DFT results

We ran DFT (PBEsol) on ZnSiAsBi [R3m] and found that its formation energy per atom is 0.05 eV per atom.
We ran PET-OMAD-S+D3(BJ) (machine-learned potential) on In2TeSe [R3m] and found that its formation energy per atom is -0.30 eV per atom.
We ran DFT-LDA on Th2Al [I4/mcm] (remark: doubtful: it includes the strain energy of another functional's geometry) and found that its formation energy per atom is -0.19 eV per atom.
We ran DFT (PBE) on an ultrathin sheet of Ge8Te5Se3 and found that its formation energy per atom is -0.09 eV per atom.